{"formula": "tetragonal Au1 Nb1", "sg": "P4/mmm", "xc": "DFT (PBEsol)", "density of states within about 0.2 eV of the Fermi level [states/eV per atom]": 0.867, "mean Fermi velocity [10⁵ m/s]": 5.352}
{"formula": "NpAsSe", "sg": "P4/nmm", "xc": "DFT (PBEsol)", "density of states within about 0.2 eV of the Fermi level [states/eV per atom]": 2.035, "spin polarisation near the Fermi level [%]": 91.11, "largest spin moment on one atom [μB]": 3.573}